compound & case & theory & remark & result \\
\hline
free-standing (001) slab of nonpolar orthorhombic (Pbcn) Hf$_{0.5}$Zr$_{0.5}$O$_{2}$ with 6 cation layers & indexing cell: 5.0 × 5.7 × 5.2 Å, cation order: alternating Hf/Zr planes, H$_{2}$O coverage: 1 per 28 Å² cell on each face & one-shot HSE06 on r2SCAN+rVV10 orbitals and geometries & the same calculation in r2SCAN+rVV10 missed its lab check & surface energy γ (mean of both faces, relative to the crystal and free H2O at 0 K) 0.7 J m⁻²; ΔE$_{ads}$ per H$_{2}$O vs. the bare slab (exothermic if negative) -1.623 eV \\
free-standing HfO$_{2}$ slab (parent phase: monoclinic P21/c, orientation: (111), cation layers: 5) & 1 × (2 N replacing 3 O) per surface in a 49 Å² cell & LDA on r2SCAN+rVV10 geometries & not checked against measurements & surface energy γ (mean of both faces, relative to the crystal and free NH3 and H2O at 0 K) 3.4 J m⁻²; excess energy over the bulk monoclinic (P21/c) polymorph and free NH$_{3}$ and H$_{2}$O molecules at 0 K 1026.5 meV per cation; formation energy from the clean slab per 2 N substituted for 3 O (NH$_{3}$ consumed, H$_{2}$O released, negative if exothermic) 5.279 eV; magnitude of the vacuum-level step across the film 0.00 eV \\